First-principles data

amorphous In-Ga-Zn-O (In:Ga:Zn = 1:4:1), O atom (bonded to 3 Ga; 2.62 Å from the defect) at an O vacancy (charge +2; the missing O was bonded to 2 Ga and 1 Zn; nearest metals Ga at 2.2 Å, Zn at 2.5 Å, Ga at 2.9 Å, Ga at 3.0 Å and Ga at 3.2 Å) / r2SCAN (remark: such values missed their lab check; a learned potential made the glass; includes a lasting rearrangement of the glass) / ¹⁷O quadrupolar coupling constant C_Q: 5.61 MHz / quadrupole asymmetry parameter η: 0.07
amorphous In-Ga-Zn oxide (In:Ga:Zn = 5:1:6), O atom (bonded to 1 In and 3 Zn at 1.91 to 2.05 Å), defect-free, quenched sample 7 / LAK on r2SCAN geometries (remark: such values missed their lab check; a learned potential made the glass) / ¹⁷O quadrupolar coupling constant C_Q: -2.78 MHz
amorphous In-Ga oxide (In:Ga = 2:1), O atom (bonded to 3 In and 1 Ga; 3.83 Å from the defect) at interstitial H (charge +1; as a hydroxyl; nearest metals Ga at 2.4 Å, Ga at 2.4 Å, Ga at 2.4 Å, In at 2.8 Å and In at 2.9 Å) / r2SCAN (remark: such values missed their lab check; a learned potential made the glass) / ¹⁷O quadrupolar coupling constant C_Q: 3.06 MHz / quadrupole asymmetry parameter η: 0.47
amorphous In-Ga-Zn-O (In:Ga:Zn = 1:2:1), O atom (bonded to 1 In, 1 Ga and 3 Zn; 2.93 Å from the defect) at interstitial H (charge -1; as H on metal; nearest metals Zn at 1.6 Å, Zn at 1.8 Å, Zn at 2.9 Å, In at 3.3 Å and Ga at 3.5 Å) / LAK on r2SCAN geometries (remark: such values missed their lab check; a learned potential made the glass; usually not the lowest form at this charge; includes a lasting rearrangement of the glass) / ¹⁷O quadrupolar coupling constant C_Q: 1.20 MHz
amorphous In-Ga-Zn-O (In:Ga:Zn = 2:3:1), O atom (bonded to 4 In at 2.07 to 2.30 Å), no defects, quench #4 / r2SCAN with semicore states (remark: such values missed their lab check; a learned potential made the glass) / ¹⁷O quadrupolar coupling constant C_Q: -3.37 MHz
amorphous In-Ga-Zn-O (In:Ga:Zn = 2:1:3), O atom (bonded to 1 Ga and 2 Zn; 3.47 Å from the defect) at interstitial H (charge -1; as H on metal; nearest metals In at 1.9 Å, In at 2.0 Å, In at 3.0 Å, Zn at 3.5 Å and Zn at 3.6 Å) / LAK on r2SCAN geometries (remark: such values missed their lab check; a learned potential made the glass; usually not the lowest form at this charge; includes a lasting rearrangement of the glass) / ¹⁷O quadrupolar coupling constant C_Q: 4.09 MHz
non-crystalline Ga-Zn oxide of metal composition Ga:Zn = 2:1, O atom (bonded to 1 Ga and 2 Zn; 2.53 Å from the defect) at an O vacancy with one H 2.5 Å away (charge -1; as H on metal; the missing O was bonded to 2 Ga and 2 Zn; the metals nearest to the vacant site are Zn at 1.6 Å, Ga at 2.1 Å, Ga at 2.2 Å, Zn at 2.4 Å and Ga at 3.6 Å) / LAK on r2SCAN geometries (remark: such values missed their lab check; a learned potential made the glass; metals trap two of the electrons) / ¹⁷O quadrupolar coupling constant C_Q: 4.89 MHz
amorphous Ga₂O₃ (a-Ga₂O₃), O atom (bonded to 3 Ga; 2.76 Å from the defect) at interstitial H (charge +1; as a hydroxyl; nearest metals Ga at 2.4 Å, Ga at 2.4 Å, Ga at 2.5 Å, Ga at 2.5 Å and Ga at 2.6 Å) / r2SCAN (remark: such values missed their lab check; a learned potential made the glass) / ¹⁷O quadrupolar coupling constant C_Q: 4.55 MHz / quadrupole asymmetry parameter η: 0.48